- VNb6Rb2Cl18 (R-3): r2SCAN+U volume 23.3 Å^3/atom
- InCuTi2 (P4/mmm): r²SCAN volume 16.7 Å^3/atom
- Bi4Zn3Ca2 (Cmce): r2SCAN+rVV10 volume 25.9 Å^3/atom
- PtPd3La2Si4 (P-4m2): r²SCAN volume 18.3 Å^3/atom
- ZnCuCa (Imm2): r²SCAN volume 19.4 Å^3/atom
- MgPb2Br6 (C2/m): r2SCAN+rVV10 volume 29.7 Å^3/atom
- TiCu5 (F-43m): r²SCAN volume 12.5 Å^3/atom
- CrGeS3 (R-3): r2SCAN+rVV10 volume 19.4 Å^3/atom